an isolated pair of neutral Kr and Pd atoms, lowest electronic state found, spin-unrestricted
functional: scalar-relativistic r2SCAN
net number of unpaired spins (0.9 Å apart): 0.00
net number of unpaired spins (1 Å apart): 0.00
net number of unpaired spins (1.1 Å apart): 0.00
net number of unpaired spins (1.2 Å apart): 0.00
net number of unpaired spins (1.3 Å apart): 0.00
net number of unpaired spins (1.4 Å apart): 0.00

the gas-phase dissociation SiCl(NMe2)3 → Si(NMe2)3 + Cl
functional: B2GP-PLYP-D3(BJ)//ωB97X-D3(BJ)
remark: not checked against measurements
bond dissociation energy at 0 K: 5.06 eV

aqueous cleavage of the Zn-O bond of Zn(OH)(H2O)2-OZn(OH)(H2O)2 (a cluster model of an oxide of In, Ga, Zn or Sn, such as IGZO or ITO) by HF with H3O⁺, pathway with the new ligand coordinating to the metal first, 3 additional explicit waters, preformed etchant complex at 1 mol/L
functional: ωB97M-V/C-PCM//B3LYP-D4
remark: this method missed its lab check; includes the metal's uptake of water; the metal may hold too few waters; forms with a further bridge, which can be much lower, were left out
Gibbs energy of the reactant complex relative to the separated reactants (25 °C): -111.1 kJ/mol
Gibbs energy of the first transition state relative to the separated reactants (Zn-F forms, 25 °C): -106.1 kJ/mol
Gibbs energy of the intermediate relative to the separated reactants (with the bond whole and a new group other than water on the metal, 25 °C): -107.9 kJ/mol
Gibbs energy of the second transition state relative to the separated reactants (Zn-O breaks, 25 °C): -91.7 kJ/mol
Gibbs energy of the product complex relative to the separated reactants (25 °C): -96.0 kJ/mol

CH2N* -> CH2* + N* on δ-Ni2Si(100) with Ni termination, in the b < a < c setting
functional: harmonic transition-state theory on rev-vdW-DF2
remark: this method missed its lab check on barriers
log10 of the forward rate constant in s⁻¹ (200 °C): -2.0
log10 of the forward rate constant in s⁻¹ (300 °C): 0.5
log10 of the forward rate constant in s⁻¹ (400 °C): 2.2
log10 of the backward rate constant in s⁻¹ (300 °C, per site at unit coverages): 5.1

gas-phase ionizing electron–RuH2Cl collision yielding Cl + RuH2⁺ + 2e with the ion in a rearranged structure
functional: B2GP-PLYP-D3(BJ)//ωB97X-D3(BJ)
remark: not checked against measurements; a species has a lower, rearranged form
thermochemical threshold energy at 0 K: 10.75 eV

H3O⁺-assisted hydrolysis of SiF3–CH3 (a cluster mimicking low-k organosilica) at the Si–C bond in water, 1 M etchant, 2 more waters treated explicitly, associative channel
functional: ωB97M-V/SMD//B3LYP-D4
remark: this method missed its lab check; the change with temperature is unreliable; probably too high, as the hydronium must stay beside the bond
Gibbs energy barrier at 80 °C (largest rise from the reactants or any minimum reached first): 196.1 kJ/mol
log10 of the Eyring rate per bond in s⁻¹ (80 °C, 1 mol/L of etchant): -16.1
Gibbs energy barrier at 160 °C (largest rise from the reactants or any minimum reached first): 210.1 kJ/mol
log10 of the Eyring rate per bond in s⁻¹ (160 °C, 1 mol/L of etchant): -12.4

[Co(C2H4NO2)2(H2O)2] (solvent: water), octahedral, quartet, ligand bound by 2 amine N and 2 carboxyl O; ligand, in any protonation state: glycinate
functional: B3LYP-D4/C-PCM with no outer waters
bond length from Co to the ligand's carboxyl O: 2.095 Å
bond length from Co to the ligand's amine N: 2.141 Å
shortest bond length from Co to water: 2.188 Å
longest bond length from Co to water: 2.198 Å

isolated neutral Cu–Pd atom pair, spin treatment: unrestricted, state: lowest found
functional: scalar-relativistic r2SCAN
expectation value of S² (1.3 Å apart): 0.76
expectation value of S² (1.4 Å apart): 0.76
expectation value of S² (1.5 Å apart): 0.76
expectation value of S² (1.6 Å apart): 0.76
expectation value of S² (1.8 Å apart): 0.76
expectation value of S² (2 Å apart): 0.76

3C-carborundum [F-43m], point defect Ag_C
functional: G0W0 from r2SCAN + r2SCAN relaxation energies
remark: less sure for a partly filled d or f shell; not converged with the cell's size; not checked against measurements
transition level above valence band (+2/+1): 1.71 eV

zinc blende AlN with Zn on 25% of the cation sites and Zr on 25% of the cation sites, stress-free, one quasi-random Al24Zn12Zr12N48 cell
functional: r2SCAN+rVV10
mean Bader charge of Al: 2.48 e
mean Bader charge of Zr: 2.26 e
mean Bader charge of Zn: 1.06 e
mean Bader charge of N: -2.07 e

amorphous In-Ga-Zn oxide (In:Ga:Zn = 1:3:2), O atom (bonded to 1 In, 1 Ga and 2 Zn; to 1 Ga and 2 Zn without the defect; 3.69 Å from the defect) at an O vacancy holding one H (charge -1; as H on metal; the missing O was bonded to 2 Ga and 1 Zn; nearest metals Zn at 1.9 Å, Ga at 2.0 Å, Ga at 2.7 Å, Ga at 3.2 Å and In at 3.4 Å)
functional: HSE06 on r2SCAN geometries
remark: such values missed their lab check; a learned potential made the glass; metals trap two of the electrons, and in HSE06 such forms are almost never as stable as charge +1
quadrupole coupling C_Q of ¹⁷O: 2.10 MHz

Ni2LuSi2 [I4/mmm], crystal structure from r2SCAN
functional: HSE06 + Boltzmann transport with a constant relaxation time
remark: the same calculation in r2SCAN missed its lab check on Hall coefficients for a constant mean free path
ordinary weak-field Hall coefficient at 295 K (negative if electron-like) (field along a): 1.08 ×10⁻¹⁰ m³/C
ordinary weak-field Hall coefficient at 295 K (negative if electron-like) (field along c): -1.05 ×10⁻¹⁰ m³/C
ordinary weak-field Hall coefficient at 295 K (negative if electron-like) (averaged over directions): 0.370 ×10⁻¹⁰ m³/C

fcc Rh(111) / Si-terminated fluorite NiSi2(111) junction, listed bottom to top, common cell with 13:7 surface unit cells, peak strain 2%, successive crystals' close-packed directions rotated 5°
functional: r2SCAN
remark: an idealized interface
net Bader charge per area of the lower Rh: -5.1 e/nm²
net Bader charge per area of the upper NiSi2: 5.1 e/nm²

amorphous SiO2 with 4.1×10¹⁴ OH/cm², reaction O-H* + SiH3(NiPr2) → O-SiH2(NiPr2)* + H2 (SiH3(NiPr2) = (diisopropylamino)silane), 1.45 nm² periodic slab model
functional: HSE06-D3(BJ)//r2SCAN+rVV10
remark: not checked against measurements; one patch of a glass that a learned potential made; the slab has a lower form
reaction energy (from the separated reactants to the separated products): -1.55 eV
reaction energy (from the separated reactants to the separated products, with the surface annealed): -1.68 eV

the gas-phase reaction Zr(OMe)3(OiPr) → Zr(OMe)3 + OiPr
functional: PBE0-D3(BJ)
remark: not checked against measurements
bond dissociation enthalpy at 298 K: 457.5 kJ/mol
reaction entropy at 298 K and 1 bar: 185 J/(mol K)

corundum (aluminium oxide), (N_O–N_O) defect complex, charge -1, spin 1/2, about C1 symmetry, nucleus: Al with 5 O at 1.87 to 1.98 Å and 1 N at 1.88 Å, 1.88 Å from the atom with the most spin
functional: DD-PBE0 on HSE06 geometries
remark: the isotropic part lacks core polarization
isotropic ²⁷Al hyperfine coupling a: -18.9 MHz
axial ²⁷Al hyperfine coupling b (A∥ = a + 2b): 1.55 MHz

one Al atom on substrate-free monolayer 1H-MoTe2 with an isolated O_Te point defect in the top Te sublayer
functional: RPBE on r2SCAN+rVV10 geometries
remark: the same calculation in r2SCAN+rVV10 missed its lab check
binding energy (at its deepest site, against the free atom, positive if bound): 1.89 eV
energy relative to the free atom (at the transition state for passing through): 0.38 eV
energy relative to an adatom on the pristine sheet (at its deepest site): -0.95 eV
energy relative to an adatom on the pristine sheet (at the transition state for passing through): 1.31 eV

a-InZnO (In:Zn = 1:2), In atom (bonded to 6 O; 3.69 Å from the defect) at an O vacancy holding one H (charge -1; as H on metal; the missing O was bonded to 2 In and 2 Zn; nearest metals Zn at 1.9 Å, Zn at 2.0 Å, In at 2.2 Å, In at 2.4 Å and Zn at 3.3 Å)
functional: r2SCAN
remark: such values missed their lab check, which had only other elements; a learned potential made the glass; it may ionize in a larger cell; metals trap two of the electrons, and in HSE06 such forms are almost never as stable as charge +1
quadrupole coupling C_Q of ¹¹⁵In: 252 MHz
field-gradient asymmetry η: 0.55

amorphous In-Ga-Zn oxide (In:Ga:Zn = 3:1:1), Ga atom (neighbours O at 1.87, 1.90, 1.91 and 2.18 Å; H at 1.63 Å; nearest metal Zn at 2.98 Å; 1.63 Å from the defect) at an O vacancy holding one H (charge -1; as H on metal; the missing O was bonded to 3 In and 1 Ga; nearest metals Ga at 1.7 Å, In at 2.4 Å, In at 2.6 Å, In at 2.9 Å and In at 3.4 Å)
functional: HSE06 ΔSCF on r2SCAN geometries
remark: not checked against measurements; a learned potential made the glass; it may ionize in a larger cell; metals trap two of the electrons, and in HSE06 such forms are almost never as stable as charge +1; includes a lasting rearrangement of the glass; without the cell's charged background, about 0.2 eV higher per unit of positive charge
core-level Ga 2p binding-energy shift (relative to its element's mean in the defect-free film): -0.15 eV

reaction Mo(PhEt)2* → Mo(cyclo[C(CHCH3)CHCHCHCHCH])(PhEt)* + H* on Mo(110) precovered with 9.1 O per nm², 1.75 nm² cell, PhEt: ethylbenzene
functional: r2SCAN+rVV10//rev-vdW-DF2
remark: the same calculation in rev-vdW-DF2 missed its lab check on clean surfaces' barriers; it binds differently on the clean surface; the clean surface's cell may differ in width
energy of the transition state less that on the clean surface, both relative to the gas: 0.83 eV

zinc blende SiGe, (P_Si–P_Ge) defect complex, atomically ordered alloy, global-minimum geometry for each charge state q
functional: DD-r2SCAN
remark: not checked against measurements
lowest principal value of the elastic dipole (positive if it expands the crystal) (charge 0): -7.2 eV
middle principal value of the elastic dipole (positive if it expands the crystal) (charge 0): -7.2 eV
highest principal value of the elastic dipole (positive if it expands the crystal) (charge 0): 12.0 eV

Zr-O bond-breaking reaction in wet etching of Zr silicate by aqueous HF (cluster model Zr(OH)3-OSi(OH)3), pathway with the entering group first bound to the metal, at 1 M etchant with 3 more explicit waters
functional: LC-ωPBE-D3(BJ)/SMD//B3LYP-D4
remark: this method missed its lab check; includes the metal's uptake of water; the metal may hold too few waters; forms with a further bridge, which can be much lower, were left out
Gibbs energy of the reactant complex relative to the separated reactants (25 °C): -43.8 kJ/mol
Gibbs energy of the first transition state relative to the separated reactants (Zr-F forms, 25 °C): -5.1 kJ/mol
Gibbs energy of the first intermediate relative to the separated reactants (with the bond whole and a new group other than water on the metal, 25 °C): -77.6 kJ/mol
Gibbs energy of the second transition state relative to the separated reactants (2 H transfers, 25 °C): -29.9 kJ/mol
Gibbs energy of the second intermediate relative to the separated reactants (with the bond whole and a new group other than water on the metal, 25 °C): -37.9 kJ/mol
Gibbs energy of the third transition state relative to the separated reactants (Zr-O breaks, 25 °C): -23.9 kJ/mol

gaseous GeCl(OH), name: chloro(hydroxo)germanium
functional: PBE0-D3(BJ)//ωB97X-D3(BJ)
remark: not checked against measurements
vertical ionization energy: 10.47 eV
adiabatic ionization energy: 9.88 eV
vertical electron affinity: 0.56 eV
adiabatic electron affinity: 0.82 eV
anion vertical detachment energy: 1.02 eV

the gas-phase dissociation SiMe2(OEt)2 → SiMe2(OEt) + OEt
functional: B2GP-PLYP-D3(BJ)//ωB97X-D3(BJ)
remark: not checked against measurements; a structure keeps a stray imaginary mode
bond dissociation energy at 0 K: 5.16 eV